Calculated properties

C6Si5V [P3m1, trigonal] / PBEsol / atomic volume: 11 A^3/atom